Computed values

With r²SCAN, we obtain for As on Ge's site next to Sn on Ge's site in diamond-cubic Ge in Fd-3m (at the measured lattice, charge +1) a Bader charge of Ge (mean over 3 atoms 3.1 Å from the defect's centre) of 0.12 e, a Bader charge of Ge (mean over 3 atoms 3.2 Å from the defect's centre) of -0.09 e, a Bader charge of Ge (mean over 5 atoms 4.2 Å from the defect's centre) of 0.00 e and a Bader charge of Ge (mean over 6 atoms 5.1 Å from the defect's centre) of 0.01 e.
Calculations on a Ge atom (in GeH3; bonded to 3 H, and to 4 Cu of the surface) of reacted GeH4 (split into GeH3 (on Cu) and H (on Cu)) on adsorbate-free Cu(100) (coverage = 0.99/nm2) with r²SCAN on r²SCAN+rVV10 geometries (remark: other products may be lower) yield a Bader charge of Ge (ground state) of 0.69 e, a Bader charge of Ge (with the core hole, counting its charge) of 0.54 e and an adsorbate's gain of Bader electrons with the core hole (which overstates the charge transfer) of 0.88.
Calculations on Ge interstitial in a-Ni60Nb40 (starting positions at the largest voids, after relaxation, mean over sites) with r²SCAN (remark: a learned potential made the glass) yield a Bader charge of Ge (at rest) of -0.45 e, a Bader volume of Ge (at rest) of 14.9 Å³, a magnetic moment of Ge (at rest) of 0 μB and a distance from Ge to its nearest atom (at rest) of 2.28 Å.